We ran PBEsol on Fe2P-type Pd₂Ge (+3% (0001) biaxial strain) (remark: without LO-TO splitting) and found that its highest phonon wavenumber at q = 0 (without LO–TO splitting) is 229 cm-1.

When zincblende ZnSe (#216) is calculated with r2SCAN+D3(BJ), the energy difference ΔE with respect to the wurtzite phase is -4.70 meV/atom.

We ran PBEsol+SOC on Cs₂MoOF₅ (#107) and found that its magnetic moment per atom is 0.11 μB per atom.

When Nb₂Rh₂In intermetallic (#139) is calculated with PBEsol+DMFT, the largest local d moment surviving at long times in the paramagnet is 0.093 μ_B, the largest instantaneous d-shell magnetic moment is 1.718 μ_B and the mass enhancement factor is 1.121.

We ran PBEsol on tin silicide (Sn₃Si₁₁) (#160) and found that its average volume per atom is 22.8 Å3/atom.

When scandium gallium aluminum nitride (Sc₂GaAlN₄) (#82) is calculated with PET-OMat-S (machine-learned potential), the shear modulus (VRH average) is 62.00 GPa, the Young's modulus E in the Hill approximation is 164.1 GPa, the elastic stiffness coefficient c11 is 212.4 GPa, the elastic stiffness coefficient c12 is 125.5 GPa, the elastic stiffness coefficient c13 is 130.6 GPa and the elastic stiffness coefficient c33 is 193.4 GPa.

When ZnAgGaTe3 (Cm) is calculated with r2SCAN (remark: doubtful), the orientationally averaged effective hole mass (harmonic average) is 0.185 m₀.

When Ni₂AgCuIn₂ intermetallic (#156) is calculated with SevenNet-l3i5 (machine-learned potential), the enthalpy of formation is 0.00 eV/atom.